Compound  System  Theory  Remark  Areal density of contacts from the film's Sc to the electrode's W [per nm²]  Shortest length of contacts from the film's Sc to the electrode's W [Å]  Mean length of contacts from the film's Sc to the electrode's W [Å]
(0001)-oriented wurtzite Al0.67Sc0.33N sandwiched between bottom W(110) and top Al(111) in short circuit  8 cation planes thick, ordered alloy with zigzag chains of the rarer cation, bcc W and fcc Al strained to fit the film, abrupt single-domain model, polarized away from the top interface, at the interface that the polarization points toward  r2SCAN+rVV10  not checked against measurements; an electrode reconstructed  16.9  2.78  3.48